HSE06 hybrid DFT predicts that the Lu–Y complex (Lu_Hf–Y_Hf) in monoclinic HfO2 (charge -1, spin 1/2, about C1 symmetry, nucleus: O with 2 Hf at 2.00 to 2.09 Å and 1 Lu at 2.16 Å, 2.78 Å from the atom with the most spin) (remark: this charge is never the stable one) has a principal ¹⁷O hyperfine value (smallest in size) of -1.28 MHz, a principal ¹⁷O hyperfine value (middle in size) of -1.40 MHz, a principal ¹⁷O hyperfine value (largest in size) of -19.5 MHz and a core-polarization part of the isotropic ¹⁷O hyperfine coupling of 4.93 MHz. HSE06 hybrid DFT predicts that the Ti–vacancy complex (Ti_Zr–V_O) in baddeleyite (ZrO2) (charge 0, spin 1, on the O site with 3 Zr at a mean 2.09 Å, about C1 symmetry, nucleus: O with 2 Zr at 2.03 to 2.09 Å and 1 Ti at 2.04 Å, 2.04 Å from the atom with the most spin) has a principal ¹⁷O hyperfine value (smallest in size) of -0.41 MHz, a principal ¹⁷O hyperfine value (middle in size) of 3.52 MHz, a principal ¹⁷O hyperfine value (largest in size) of 4.89 MHz and a core-polarization part of the isotropic ¹⁷O hyperfine coupling of -0.87 MHz. HSE06 hybrid DFT gives the C–Ga complex (C_O–Ga_Al) in alpha-Al2O3 (charge -1, spin 1/2, about C1 symmetry, nucleus: O with 4 Al at 1.86 to 1.94 Å, 2.87 Å from the atom with the most spin) a principal ¹⁷O hyperfine value (smallest in size) of -6.54 MHz, a principal ¹⁷O hyperfine value (middle in size) of -6.57 MHz, a principal ¹⁷O hyperfine value (largest in size) of -14.1 MHz and a core-polarization part of the isotropic ¹⁷O hyperfine coupling of 1.69 MHz.